The initial uptake of Si2H6 with no inhibitor on bare Si(100), with buckled dimers (p(2×2)) versus amorphous Si3N4 with 4.3 NH2 and 4.3 NH per nm² (p_precursor = 10 Pa) was studied in transition-state theory on optB88-vdW//r²SCAN+rVV10 (no better than guessing on published processes) (remark: r2SCAN+rVV10 missed its lab check on sticking probabilities; first steps on ideal surfaces, not a film's selectivity; one patch of a glass that a learned potential made; the slab has a lower form; this approach missed its lab check on selectivity; uptake on Si3N4 may be too low), where its log₁₀ of the uptake rate on bare Si relative to that on Si3N4 (T = 400 °C) equals 7.6.